Computed values

Within MS0, YSc2InN4 (P4mm) is found to have a CBM effective mass of 0.32 m0.
Within HSE06+D3(BJ), CaNa<sub>2</sub>S<sub>2</sub> (calcium sodium sulfide) (#164) is found to have a computed minimum direct energy gap of 4.139 eV.